r²SCAN on r²SCAN+rVV10 geometries run on freestanding (100)-oriented ZrO2 thin film 4 cation layers thick, cut from the ferroelectric orthorhombic Pca2_1 phase, polar axis c, with 2 H2O taken up on each face per 26 Å² cell (remark: the same calculation in r2SCAN+rVV10 missed its lab check; the bare film is only metastable) finished: energy change from the bare film (per H2O taken up, negative if favorable) = -1.623 eV